crystal	case	theory	remark	ΔEf [CH4(g)/H2(g) reference] [eV]	change in E_ads with respect to the pristine surface (positive = less strongly bound) [eV]
CH adsorbed on Ir(211) precovered with 5.5 O per nm²	1.09 nm² cell	rev-vdW-DF2	this method missed its lab check on clean surfaces	0.62	0.17